Formula & Space group & Method & States at Fermi level with spin-orbit coupling [per eV per atom] \\
\hline
SnAu4BaSb2 & P4/mmm, no. 123 & r²SCAN+rVV10 & 0.32 \\